DFT results

1. clean Ru(0001), (ethylcyclopentadienyl)(pyrrolyl)ruthenium adsorbed on a full inhibitor layer of (dimethylamino)trimethylsilane (bound by SiMe3(NMe2) → SiC5H14N* + ½ H2; 1.9 per nm²), 1.57 nm² cell, gas at 10 Pa: transition-state theory on r²SCAN+rVV10 (remark: not checked against measurements; with estimated vibrations) log10 of the equilibrium fractional coverage by the intact molecule at 250 °C, ignoring reactions -8.0
2. alpha-quartz SiO2, C interstitial (C(i)), net spin 0 μB at charge 0 and 1 μB at charge -1: HSE06 hybrid DFT (remark: such energies were too low in their lab check) vertical emission energy for radiative electron capture at charge state 0 0.47 eV, E_opt (vertical), electron photoionization to the conduction band from charge -1 4.36 eV, vertical optical emission energy, defect to valence band, charge -1 before capture 3.46 eV, vertical photoionisation energy for hole release from charge state 0 7.35 eV